Crystal  Space group  System  Theory  Remark  Result  expt.
Ge2 N4 Si1  I-42d  (001) biaxial strain, ε∥ = -1.5%, ε⊥ = 0  HSE06@PBE  -  calculated band gap 4.49 eV  -
Au2Pb  Fd-3m  +1.2% biaxial strain in the (110) plane  EAM (force field)  -  lowest Γ-point phonon frequency excluding acoustic modes (imaginary reported as negative) 43.73 cm⁻¹  -
titanium tantalum germanide TiTaGe2  Pmm2  (100) biaxial strain, ε∥ = +2%, ε⊥ = 0  PBEsol  doubtful  strain energy 12.89 meV atom⁻¹  -
tungsten molybdenum tantalum selenide W2MoTaSe8  P3m1  4 GPa  r2SCAN+rVV10  -  N(E) within ~0.4 eV of EF 0.190 states/eV per atom  -
V4P2O  P-6m2  -  PBEsol  -  unit cell dimension a 3.494 Å; cell length c 8.378 Å; ρ 5.280 g cm⁻³; mean NN distance 2.083 Å; shortest P nearest-neighbour distance 2.234 Å; d_max from P to its first coordination shell 2.850 Å  -
Ge1 O4 Ti1  F-43m  at the lattice parameters of GeSiO4  PBEsol  -  calculated band gap 5.44 eV  -
strontium aluminum tin oxide SrAl2SnO6  I-42m  -  PBEsol  -  CBM effective mass 0.31 m_e  -
2H-germanium  -  -  vdW-DF-cx  -  polycrystalline shear modulus in the Voigt-Reuss-Hill approximation 40.07 GPa; VRH Young's modulus 98.83 GPa; C11 120.7 GPa; C12 37.23 GPa; C13 22.71 GPa; C33 149.7 GPa  Ge (Fd-3m): shear modulus = 53.82 GPa (298 K, quasi-isotropic), Young's modulus = 129 GPa
HfFe2 intermetallic  Fd-3m  -  r2SCAN  -  N(E) within ~0.2 eV of EF 0.478 states/eV per atom; spin polarization ratio near the Fermi energy -3.81 %; largest single-site spin moment (m_max) 2.379 Bohr magnetons  -
Al2 As3 Ga2 P1  R3m  -  PBEsol  -  ρ 4.207 g cm⁻³; mean NN distance 2.420 Å; unit cell dimension a 3.973 Å; cell length c 38.90 Å; ⟨dNN⟩ (Al site, 4-fold coordination) 2.423 Å  -
AuCu3-type ScIn3  Pm-3m  -1.5% biaxial strain in the (111) plane  SCAN  -  calculated band gap 0.00 eV  -
niobium phosphide (NbP)  I41md  -  PET-OMAD-S (machine-learned potential)  -  cell volume per atom 15.6 Å^3/atom  -